DFT results

Co3Ni in P-6m2, hexagonal by DFT-r2SCAN -> lattice constant a 2.467 Å, lattice constant c 8.051 Å, density 9.212 g/cm³, mean distance to the nearest neighbour 2.462 Å, mean distance from Ni to its 12 nearest neighbours 2.469 Å
zinc-blende gallium nitride, +2.25% uniaxial strain along [111] by DFT-r2SCAN -> lattice constant a 4.529 Å, density 5.988 g/cm³, mean distance to the nearest neighbour 1.956 Å, shortest distance from Ga to its first shell of neighbours 1.956 Å, longest distance from Ga to its first shell of neighbours 1.977 Å, mean transverse strain -0.367 %; vs measured: unstrained GaN (cubic, F-43m): a = 4.5 Å; unstrained GaN (zincblende, F-43m): density = 6.095 g/cm³
MnAs2 in Pnnm by DFT-PBEsol -> lattice constant a 5.347 Å, lattice constant b 6.034 Å, lattice constant c 2.850 Å, density 7.396 g/cm³, mean distance to the nearest neighbour 2.366 Å
Ca2PdNiZn in Imm2, orthorhombic, at 10 GPa by DFT-r2SCAN -> lattice constant a 4.066 Å, lattice constant b 8.257 Å, lattice constant c 5.319 Å, density 5.778 g/cm³, mean distance to the nearest neighbour 2.581 Å, shortest distance from Pd to its first shell of neighbours 2.539 Å